Simulation summary

According to r²SCAN, cubic C₃NNb₄ (space group Pm3̄m) has a ΔH_f of -0.80 eV/atom.
According to LDA, orthorhombic Ba₂Cl₂O (space group Ibam) has a lowest zone-center optical phonon frequency (negative if imaginary) of 73.21 cm^-1.